formula & case & theory & remark & result \\
\hline
amorphous SiO2 with 4.1 OH per nm² & etch step (*O)3SiF + CHF3(g) → (*O)2SiF2 + *OCHF2 (CHF3 breaking the Si-O back bond), at the Si that starts bonded to F at 1.58, O at 1.60, O at 1.61 and O at 1.63 Å, whose 1.63 Å bond breaks, 1.45 nm² cell & HSE06-D3(BJ)//r2SCAN+rVV10 with a ωB97M-V cluster correction & r2SCAN+rVV10 missed its lab check on barriers; one patch of a glass that a learned potential made; one site of one small amorphous model; the reference surface relaxed to a lower form; the saddle may be that of another motion; the surface is metastable, as it has a lower form & activation barrier (from the adsorbed state) 2.39 eV; transition-state energy (relative to the separated reactants) 2.08 eV; reverse barrier 3.43 eV; overall barrier (largest rise from any state to a later one) 2.39 eV \\
amorphous Si3N4 with 4.3 NH2 and 4.3 NH per nm² & reaction N-[C2H6ClSi]* + MoCl5 → N-MoCl4* + [C2H6ClSi]Cl at a full inhibitor layer of dichlorodimethylsilane (bound by SiMe2Cl2 + H* → SiC2H6Cl* + HCl; 2.6 per nm²), 1.16 nm² cell & rev-vdW-DF2//r2SCAN+rVV10 & not checked against measurements; from a constrained structure, not a true saddle; its edge-sharing tetrahedra may be unusually reactive; its electronic state is in doubt; one patch of a glass that a learned potential made; the slab has a lower form & activation barrier (from the adsorbed state) 3.59 eV \\
Si(100) 2×1 with both atoms of every dimer bearing one F & etch step (*Si)2GeF2 → the surface without it + GeF2(g) (GeF2 leaving; once the site has reacted with 1 F2; Ge in place of the reacting Si atom), 1.18 nm² cell & HSE06-D3(BJ)//r2SCAN+rVV10 with a ωB97M-V cluster correction & r2SCAN+rVV10 missed its lab check on barriers & activation barrier 2.24 eV; reverse barrier (from the adsorbed products) 0.35 eV; overall barrier (largest rise from any state to a later one, desorption included) 2.31 eV \\
otherwise clean Si0.5Ge0.5(001)(2×1) of an unrelaxed epilayer lattice-locked to silicon, −2.0% biaxial strain & reaction SiH2Cl* → SiH2* + Cl* (decomposition of an adsorbed fragment; the group's Cl moves to a surface Si atom that is three or more bonds from its site, and its Si atom bonds to a surface Ge atom that is two bonds from its site) at the two atoms of one dimer (Si-SiH2Cl and Si-Cl), 2.36 nm² cell & RPBE//r2SCAN+rVV10 & r2SCAN+rVV10 missed its lab check on barriers; a state with two lone dangling bonds may have a lower, spin-polarized form; one random arrangement of the alloy; the reference surface relaxed to a lower form & activation barrier 1.05 eV; reverse barrier 0.82 eV \\
amorphous HfO2 with 6.7 OH per 100 Å² of surface & reaction O-H* + SiMe2(tBu)(NMe2) → O-SiMe2(tBu)* + HNMe2 (SiMe2(tBu)(NMe2) = (tert-butyl)(dimethylamino)dimethylsilane), 1.19 nm² cell & HSE06-D3(BJ)//r2SCAN+rVV10 & r2SCAN+rVV10 missed its lab check on barriers; one patch of a glass that a learned potential made & activation barrier (from the adsorbed state) 1.46 eV; transition-state energy (relative to the separated reactants) 0.13 eV \\
bare TiN(100) & reaction MoCl5 → MoCl5* (between the inhibitors) at a full inhibitor layer of 1-hexyne (bound by BuCCH → C6H9* + ½ H2; 5.6 per nm²), 1.78 nm² cell & optB88-vdW//r2SCAN+rVV10 & not checked against measurements; the adsorbed precursor is ionized, so this holds only at about one per cell; the inhibitors move aside, over an unknown barrier; the top may be a constrained point on the way into the layer & activation barrier (from the adsorbed state) 1.11 eV \\
hydroxylated monoclinic ZrO2(001), with 7.5 bridging OH per nm² & reaction O-H* + MoO2Cl2 → O-MoO2Cl* + HCl (first ligand exchange), 1.07 nm² cell & ωB97M-V//r2SCAN+rVV10 & r2SCAN+rVV10 missed its lab check on barriers & activation barrier (from the adsorbed state) 1.78 eV; transition-state energy (relative to the separated reactants) -0.32 eV; reverse barrier (from an intermediate) 1.49 eV \\
clean (110) facet of Mo & reaction Mo(NMe2)4 → C8H23MoN4* + H* (by C-H scission; Mo(NMe2)4 = tetrakis(dimethylamido)molybdenum) at a full inhibitor layer of aniline (bound by aniline → C6H6N* + ½ H2; 2.6 per nm²), less one molecule per cell,, 1.54 nm² cell & optB88-vdW//r2SCAN+rVV10 & not checked against measurements; its electronic state is in doubt & activation barrier (from the adsorbed state) 0.68 eV \\